First-principles data

compound; case; theory; remark; max_(i<j) (Ej − Ei) along the reaction path, including desorption [eV]
Mo(110) with its terrace covered by 3.6 Cl per nm²; etch step *MoCl2 + *Cl → MoCl3(g) (the Mo is an adatom, and takes Cl from the terrace), 1.12 nm² cell; r2SCAN+rVV10; "not checked against measurements; a higher saddle may lie on the way; other bonds change too; the open-shell product is less sure"; 6.09